First-principles data

## cubic AlMoTi2 (space group Fm-3m, #225)
DFT-PBEsol results
unit-cell parameter a: 6.287 angstrom
mass density: 5.846 g/cm3
average nearest-neighbor distance: 2.722 angstrom
closest atom–atom distance: 2.722 angstrom